Q: What does PBEsol+DMFT give for Al3NiPt2 (R3m)?
A: The long-time d-shell moment in the paramagnet (maximum over sites) is 0.148 Bohr magnetons and the maximum equal-time d-shell moment is 1.032 Bohr magnetons.